{"compound": "monoclinic HfO2 (P21/c) with uncompensated O vacancies on 6.25% of O sites", "system": "Hf32O60 periodic cell, no epitaxial constraint, relaxed lattice", "method": "r2SCAN+rVV10", "mean qB(Hf) [e]": 2.56, "mean qB(O) [e]": -1.36}
{"compound": "tetragonal HfO2 (P42/nmc) whose O sites are 1.56% vacant, uncompensated", "system": "in-plane lattice fixed to that of the (111)-oriented polar phase under 0% biaxial strain, own lowest-energy orientation, Hf32O63 supercell", "method": "r2SCAN+rVV10", "mean qB(Hf) [e]": 2.70, "mean qB(O) [e]": -1.37}
{"compound": "tetragonal (P42/nmc) HfO2 with N on 3.12% of the anion sites and F on 3.12% of the anion sites", "system": "Hf32O60N2F2 periodic cell, no epitaxial constraint, relaxed lattice", "method": "r2SCAN+rVV10", "remark": "the tetragonal cell is distorted, and is tetragonal only on average", "mean qB(Hf) [e]": 2.73, "mean qB(O) [e]": -1.37, "mean qB(N) [e]": -1.76, "mean qB(F) [e]": -0.81}
{"compound": "Hf-doped rocksalt GaN with Hf on 12.5% of cation sites and charge-compensating cation vacancies on 4.17%", "system": "σ = 0, single SQS configuration, Ga40Hf6N48", "method": "r2SCAN+rVV10", "mean qB(Hf) [e]": 2.45, "mean qB(Ga) [e]": 1.73, "mean qB(N) [e]": -1.75}
{"compound": "tetragonal HfO2 (P42/nmc)", "system": "coherent with the (101) plane of the polar phase at +3% biaxial strain, in its own most stable orientation", "method": "r2SCAN+rVV10", "remark": "the tetragonal cell is distorted, and is tetragonal only on average", "mean qB(Hf) [e]": 2.73, "mean qB(O) [e]": -1.37}
{"compound": "orthorhombic (oIII, Pca2_1) HfO2 with 3.12% of its oxygen sites left vacant without charge compensation", "system": "in-plane lattice fixed to that of the (111)-oriented polar phase under -2% biaxial strain, own lowest-energy orientation, Hf32O62 supercell", "method": "r2SCAN+rVV10", "remark": "some Bader basins have no nucleus", "mean qB(Hf) [e]": 2.65, "mean qB(O) [e]": -1.36}
{"compound": "monoclinic Hf0.5Zr0.5O2 (P21/c) with uncompensated O vacancies on 6.25% of O sites", "system": "σ = 0, single SQS configuration, Hf16Zr16O60", "method": "r2SCAN+rVV10", "mean qB(Hf) [e]": 2.69, "mean qB(Zr) [e]": 2.40, "mean qB(O) [e]": -1.36}
{"compound": "antipolar Pbca-Hf0.5Zr0.5O2 with 1.56% O-site vacancies that are not charge-compensated", "system": "σ = 0, single SQS configuration, Hf16Zr16O63", "method": "r2SCAN+rVV10", "mean qB(Hf) [e]": 2.73, "mean qB(Zr) [e]": 2.61, "mean qB(O) [e]": -1.36}